[DFT-HSE06] dilithium hexafluorozirconate [P-31m, #162], (10-11) facet, 12.6 Å thick: ionization energy = 11.40 eV
[optB86b-vdW] magnesium diiodide [R-3m, #166], 2D form, 1-layer: ionization energy = 6.54 eV